First-principles data

ordered CsFe2Sb1.5P0.5 (space group Amm2, orthorhombic) by WC (remark: doubtful: it includes the strain energy of another functional's geometry) => alloy formation enthalpy from the I4/mmm parent compounds CsFe2P2 and CsFe2Sb2 73.20 meV/atom
TaSn (space group P213), (001) surface, 10.8 Å film by HSE06 => theoretical bandgap 0.0 eV
Sn2ZrF8 (space group C2/m), Au substituting for Sn, 1 in 6 by r²SCAN+rVV10 => theoretical max. energy gap near EF 2.942 eV, theoretical energy separation between the highest filled and lowest empty states 0.082 eV
Cr3Ru (space group P4/mmm), (110) surface, 8.0 Å film by PBEsol (remark: doubtful) => work function Φ 5.0 eV
Fe3Al (100) surface (space group I4/mmm, tetragonal), film 6.0 angstroms in thickness by HSE06 (remark: doubtful: the run may have ended in a false, metastable or unconverged electronic or spin state) => electronic density of states near the Fermi level (within about 0.2 eV) 0.276 states/eV per atom, spin polarization near the Fermi level -15.68 %
Ag5In2Sn2 (space group P-1, triclinic) by PET-OMAD-S (machine-learned potential) => cell volume per atom 20 Å³ per atom
Li6AsSb (space group P-6m2), (11-20) surface, 11.2 Å film by SevenNet-0 (machine-learned potential) => specific surface energy 0.5 J/m^2
MoReS3Te (space group Pm, monoclinic), P atom occupying a S lattice site (P_S) (site 1 of 3), 8.33% P-doped by HISS+SOC (remark: doubtful: the cells may differ in a second way, such as a distortion that only some of them made, so their differences needn't come from the stated change) => electronic density of states near the Fermi level (within about 0.4 eV) 0.167 states/eV per atom
LaRhSi2 (001) surface (space group Cmcm, orthorhombic), film 4.2 angstroms in thickness by SOGGA (remark: doubtful: it includes the strain energy of another functional's geometry) => specific surface energy 1.6 J/m^2
Cd3SSeTe (space group Pm, monoclinic) by r²SCAN+rVV10 => theoretical max. energy gap near EF 0.800 eV, theoretical energy separation between the highest filled and lowest empty states 0.800 eV
Au2Ag6Sb, (010)-oriented film, about 13 Å thick, orientation given in the ordered crystal's axes, with cadmium in place of the outermost silver by r2SCAN => electronic density of states near the Fermi level (within about 0.2 eV) 0.313 states/eV per atom
Hf2ZrS2Se4, neutral S-on-Se antisite (next to 2 Hf and 1 Zr) in a sheet, 27-atom cell by HSE06 => theoretical max. energy gap near EF 1.568 eV, theoretical energy separation between the highest filled and lowest empty states 1.568 eV
Mg2ScTi3S8 (space group R-3m, rhombohedral), As atom occupying a S lattice site (As_S) (next to 1 Mg and 3 Ti), site fraction 1/16 by HSE06 (remark: doubtful: the average over energy may be far from the value at the Fermi level itself, and can even change the other way) => electronic density of states near the Fermi level (within about 0.4 eV) 0.387 states/eV per atom
CaRu2S4O2 (space group C2, monoclinic) by SOGGA (remark: doubtful: it includes the strain energy of another functional's geometry) => formation energy from the elements -0.8 eV atom⁻¹
AlB2-type BaGa2 (space group P6/mmm) by OFR2 => electronic density of states near the Fermi level (within about 0.4 eV) 0.563 states/eV per atom
Cd2HgSe2Te (11-20) surface (space group P3m1, trigonal), film 4.4 angstroms in thickness by r²SCAN+D3(BJ) => electron affinity 3.6 eV
Zr3GeO (space group Cmcm, orthorhombic) by PBEsol => cell volume per atom 16 Å³ per atom
SrTiVO5 (space group C2/c, monoclinic) by PBEsol (remark: doubtful: differences from other cells or methods may come from unequal k-meshes, smearings or other settings) => largest on-site spin moment 0.509 μB
K2NaTiOF5 (space group I4mm, tetragonal) by HSE06 => theoretical bandgap 6.3 eV
La2Pt4PdGa3 (space group C222, orthorhombic), Sn atom occupying a Ga lattice site (Sn_Ga) (8-fold site), site fraction 1/9 by r2SCAN => substitution energy E_sub 0.0 eV
Ti3CuGa3 (space group C2/m, monoclinic), neutral Ti vacancy (V_Ti) (next to 3 Cu, 6 Ga and 4 Ti), 42 atoms/cell by HSE06 => electronic density of states near the Fermi level (within about 0.4 eV) 0.499 states/eV per atom
YNi3Zn2 (space group Cmmm, orthorhombic), neutral O at an interstitial site (O_i), 36 atoms/cell by SCAN+rVV10 => electronic density of states near the Fermi level (within about 0.4 eV) 0.586 states/eV per atom
Cr5Al (space group P4/mmm, tetragonal) by MACE-MPA-0 (machine-learned potential) => formation energy from the elements 0.0 eV atom⁻¹
Ta3Pt (space group Pm-3n, cubic), Al atom occupying a Pt lattice site (Al_Pt), site fraction 1/8 by HSE06 => substitution energy E_sub 0.5 eV